Computed values

crystal, symmetry, case, method, remark, smallest-magnitude principal value of the ⁹¹Zr hyperfine tensor [MHz], ⁹¹Zr principal hyperfine coupling constant of intermediate magnitude [MHz], largest-magnitude principal value of the ⁹¹Zr hyperfine tensor [MHz]
HfZrO4, Pc, "La on Hf's site, polar orthorhombic phase, Hf and Zr in alternate (001) planes, charge +1, spin 1, about C1 symmetry, nucleus: Zr with 7 O at 2.03 to 2.28 Å, 7.62 Å from the atom with the most spin", hybrid DFT (HSE06), "a lower, rearranged state exists; the defect's images may have set the spin's place; the isotropic part is numerically unsure by about 3 MHz; the isotropic part lacks core polarization", -4.35, -4.45, -12.7
baddeleyite (ZrO2), -, "C substitutional on O (C_O), charge +1, spin 1/2, on the O site with 3 Zr at a mean 2.09 Å, about C1 symmetry, nucleus: Zr with 6 O at 2.05 to 2.30 Å and 1 C at 2.50 Å, 2.5 Å from the atom with the most spin", hybrid DFT (HSE06), this charge is never the stable one; the isotropic part is numerically unsure by about 3 MHz; the isotropic part lacks core polarization, -49.1, -49.9, -78.1